Simulation summary

At the MS1 level, Cs$_{2}$Te$_{5}$ (#12) shows a hole effective mass (harmonic mean over directions) of 0.504 m0.
At the HSE06+D3 level, CO2 (Pa-3) (at 0.5 GPa) shows a cell parameter a of 5.577 angstrom, a D$_{calc}$ of 1.685 g/cm^3, a mean distance to the closest neighbouring atom of 1.162 angstrom, a shortest O–neighbor distance in the first coordination shell of 1.162 angstrom, a d$_{max}$ from O to its first coordination shell of 1.162 angstrom and a change in cell volume of -5.422 %. When CO2 (Pa-3) at ambient pressure is measured, a = 5.62 Å. When CO2 (solid, Pa-3) at ambient pressure is measured, the density is 1.53 g/cm³ (194 K).